Computed values

compound & space group & system & method & remark & result \\
\hline
gaseous CaI2 & - & name: calcium diiodide & ωB97X-D3(BJ) & - & harmonic normal-mode frequency no. 1 of 4 counted from the lowest 31 1/cm; harmonic normal-mode frequency no. 2 of 4 counted from the lowest 38 1/cm; harmonic normal-mode frequency no. 3 of 4 counted from the lowest 136 1/cm; harmonic normal-mode frequency no. 4 of 4 counted from the lowest 345 1/cm \\
amorphous In-Ga-Zn oxide (In:Ga:Zn = 3:1:1) & - & Ga atom (neighbours O at 1.88, 1.92, 1.96 and 1.97 Å; H at 1.86 Å; nearest metal In at 3.01 Å; 1.86 Å from the defect) at an O vacancy holding one H (charge +1; as H on metal; the missing O was bonded to 3 In and 1 Ga; nearest metals Ga at 2.0 Å, In at 2.3 Å, In at 2.4 Å, In at 2.5 Å and In at 2.9 Å) & r2SCAN ΔSCF & not checked against measurements; a learned potential made the glass; without the cell's charged background, about 0.2 eV higher per unit of positive charge & E_B(Ga 2p) − ⟨E_B(Ga 2p, defect-free film)⟩ 0.29 eV \\
conversion of cyclo[CH2CH2CH2CH2CH2CH]* to cyclo[CH2CH2CH2CH2CHCH]* + H* over Si-terminated t-MoSi2(112) (t = tetragonal) & - & - & rev-vdW-DF2 & not checked against measurements & reaction energy with each species adsorbed separately 0.30 eV \\
Y–W pair (neutral atoms, isolated) & - & ΔE = E_pair − ΣE_atom, lowest electronic state identified & scalar-relativistic LDA & not checked against measurements; lacks spin-orbit coupling, which matters here & E_int at R = 1.1 Å 134.4 eV; E_int at R = 1.2 Å 83.14 eV; E_int at R = 1.3 Å 50.83 eV; E_int at R = 1.4 Å 29.93 eV; E_int at R = 1.5 Å 16.65 eV; E_int at R = 1.6 Å 8.337 eV \\
the reaction SiF3CH3* → SiF2CH3* + F* on Ir(111) & - & - & rev-vdW-DF2 & - & length of the breaking Si-F bond in the transition state 1.76 angstrom; transition-state imaginary-mode wavenumber with immobile slab atoms, sign dropped 113 1/cm; net charge on the adsorbate at the saddle point (Bader partitioning) -0.20 e; zero-point energy correction to the forward activation energy -0.03 eV \\
orthorhombic NbNiAs2 & Pnma, no. 62 & r²SCAN meta-GGA geometry, axes labelled c, a, b from longest to shortest & GGA-PBEsol & - & ballistic-limit conductance per cross-sectional area, current crossing the (001) plane 0.264 ×10¹⁵ S/m²; ballistic-limit conductance per cross-sectional area, current crossing the (100) plane 0.318 ×10¹⁵ S/m²; ballistic-limit conductance per cross-sectional area, current crossing the (010) plane 0.341 ×10¹⁵ S/m²; ballistic-limit conductance per cross-sectional area, current crossing the (110) plane 0.333 ×10¹⁵ S/m²; ballistic-limit conductance per cross-sectional area, current crossing the (101) plane 0.313 ×10¹⁵ S/m²; ballistic-limit conductance per cross-sectional area, current crossing the (011) plane 0.337 ×10¹⁵ S/m² \\
vapor-phase elimination of atomic Br from LaBr2(NH2) to give LaBr(NH2) & - & - & r2SCAN-D4//ωB97X-D3(BJ) & not checked against measurements & bond strength (BDE, 0 K) 4.77 eV \\
gas-phase reaction Si(SiH3)(NMe2)3 → Si(SiH3)(NMe2)2 + NMe2 & - & - & ωB97M(2)//PBE0-D3(BJ) & not checked against measurements & ΔH_diss(298 K) of the bond 394.2 kJ mol⁻¹ \\